{"formula": "ZnO", "case": "tellurium substitutional on oxygen, net magnetization 0 μB (q = +6), 1 μB (q = +5)", "xc": "HISS", "remark": "the same atoms are lower as another defect; it has rearranged away from the named sites; one charge is never the lowest (negative U); an unsure charge correction; one vibration describes it poorly; such values missed their lab check", "Huang–Rhys factor on the q = +6 potential energy surface, starting from the q = +5 structure": 130, "effective mode energy in charge state +6, one-dimensional +6/+5 configuration coordinate [meV]": 20, "effective mode energy in charge state +5, one-dimensional +6/+5 configuration coordinate [meV]": 20}
{"formula": "reaction Co(tmeda)Cl2* → Co(tmeda)Cl* + Cl* on Co/Si-terminated CoSi(100) precovered with 3.8 I per nm²", "case": "1.56 nm² cell, tmeda: tetramethylethylenediamine", "xc": "RPBE//rev-vdW-DF2", "remark": "the search may have missed a lower arrangement of the layer; any barrier to entering the layer is left out", "apparent activation energy relative to the gas-phase reactant [eV]": 0.55}